Compound & Symmetry & System & Method & Remark & Result \\
\hline
gaseous TiMe4 & - & name: tetramethyltitanium & ωB97M-V//ωB97X-D3(BJ) & - & change in cation energy upon geometry optimization from the neutral structure (cation rearranges) -2.70 eV; anion energy change on optimisation from the neutral molecule's geometry -0.48 eV \\
elemental tantalum (Ta) & #229 & free-standing 1.81 nm thick (111) film, 19 monolayers & RPBE on rescaled r2SCAN geometries & functionals differ widely on its moments & max. site magnetic moment 0.00 Bohr magnetons \\
α-aluminum(III) oxide & #167 & Si at the Al position paired with Si at the Al position, charge -2, atom: Si with 3 O at 1.64 Å and 1 Si at 2.17 Å, part of the defect & r2SCAN ΔSCF & such values missed their lab check; the frozen core may make Si's shifts 10 to 20% too large & Si 2p core-level shift with respect to Si_Al in the +1 charge state -3.55 eV; initial-state component of the Si 2p XPS chemical shift, referenced to silicon substituting for aluminum in the +1 charge state -3.61 eV; final-state relaxation contribution to the Si 2p BE shift (reference: Si on the Al sublattice at charge +1) 0.06 eV \\
the aqueous equilibrium [Co(H2O)6]²⁺ + NO2⁻ ⇌ [Co(NO2)(H2O)4]⁺ + 2 H2O & - & ligand, in any protonation state: nitrite & r2SCAN-D4/SMD//B3LYP-D4 with 12 explicit outer waters & the same calculation in ωB97M-V/SMD missed its lab check; the method's mean absolute error on like measurements is 1.9 log units & log₁₀ K$_{bind}$ (25 °C) 2.9 \\
a-Si$_3$N$_4$ surface bearing 4.3 NH$_2$ groups and 4.3 NH groups per nm² & - & bis(2,4-dimethylpentadienyl)ruthenium adsorbed on a full inhibitor layer of acetylacetone (enol) (bound by Hacac + NH2* → C5H7O2* + NH3; 3.4 per nm²), less one molecule per cell,, surface cell area 1.16 nm², p = 10 Pa & transition-state theory on rev-vdW-DF2//r2SCAN+rVV10 & not checked against measurements; one patch of a glass that a learned potential made; the slab has a lower form; with estimated vibrations & log10 θ$_{mol}$,eq (fractional, non-reactive) at 250 °C -8.2 \\
an adatom of F on free-standing monolayer 2H-MoS2 & - & - & r2SCAN+rVV10 & - & lowest-energy charge state for a mid-gap Fermi level 0.00 e \\
amorphous InGaZnO$_4$ & - & O atom (bonded to 1 In and 3 Zn; 3.36 Å from the defect) at an O vacancy (charge +2; the missing O was bonded to 2 In and 2 Zn; nearest metals Zn at 2.2 Å, In at 2.4 Å, In at 2.4 Å, Ga at 3.0 Å and Zn at 3.5 Å) & HSE06 on r2SCAN geometries & such values missed their lab check; a learned potential made the glass; includes a lasting rearrangement of the glass & nuclear quadrupole coupling constant C_Q of ¹⁷O 4.47 MHz \\
rutile TiO$_2$ with 2 Ti replaced by Ce in a supercell of 8 formula units & - & disorder modeled by one unstressed quasirandom cell, P1 space group, ideal rutile frame with b ≥ a & r2SCAN+rVV10 & not checked against measurements; the rutile cell is partly reconstructed; the cell is polar, so this may be a frozen ferroelectric's response; undoped rutile TiO2 comes out much too soft; includes local shifts around the defects & ionic polarization calculated from formal charges 9.2 μC/cm2 \\
surface reaction O$_2$(ads) → 2 O(ads) on O-precovered tetragonal MoSi$_2$(112) (Si termination, 12.1 O/nm²) & - & in-plane cell area 1.24 nm² & RPBE//rev-vdW-DF2 & the surface itself rearranges; it may split as it lands; the layer has a lower arrangement that the search missed; the layer rearranges into a higher form than its reference, and a lower one may exist; may include a further rebuilding of the surface; the path may rise further; only an estimate, as no saddle converged & activation barrier relative to the adsorbed reactant 0.80 eV \\
the first transition state in the aqueous cleavage of the Ti-N bond of Ti(OH)3-NHTi(OH)3 (a cluster model of the oxidised surface of a nitride of Ti) by Cl⁻ & - & 3 further explicit waters, etchant at 1 mol/L, a path on which the metal first binds the new group; at this point: Ti-Cl forms & ωB97M-V/SMD//B3LYP-D4 & - & Ti–N(leaving group) Wiberg bond index 0.91; charge of the central Ti in Knizia's intrinsic atomic orbital scheme 1.46 e; IAO charge on the leaving N -0.97 e; Wiberg bond index of the forming Ti–Cl bond 0.05 \\
HF attack on a GeF$_3$-SiH$_3$ cluster representing SiGe with Ge–Si bond rupture in aqueous medium & - & 3 extra explicit H2O, [etchant] = 1 M, associative pathway & r2SCAN-D4/SMD//B3LYP-D4 & this method missed its lab check & G(reactant complex) − G(separated reactants) at 25 °C 13.9 kJ mol⁻¹; ΔG at 25 °C from the separated reactants to the first transition state (Ge–F bond formation with hydrogen transfer) 12.7 kJ mol⁻¹; free energy ΔG of the reaction intermediate referenced to infinitely separated reactants (adduct, 25 °C) -0.8 kJ mol⁻¹; Gibbs energy of the second transition state relative to the separated reactants (Ge-O forms, Ge-Si breaks and H transfer, 25 °C) 150.1 kJ/mol; Gibbs free energy of the product complex relative to the separated reactants at 25 °C -25.4 kJ mol⁻¹ \\
interstitial H in amorphous In-Zn oxide (In:Zn = 5:1) & - & Fermi level at the conduction band minimum, against ½H2 & DD-PBE0 & a learned potential made the glass; not checked against measurements & standard deviation over samples of the formation energy at the most stable site, charge +1 0.06 eV; standard deviation σ over samples of the formation energy E$_f$(q = -1) at each sample's most stable site, with q = -1 limited to hydride geometries 0.13 eV \\